Compound  Symmetry  Functional  Formation energy per atom [eV/atom]
C$_3$S$_2$Cl$_4$  No. 63  r2SCAN+D4  -0.1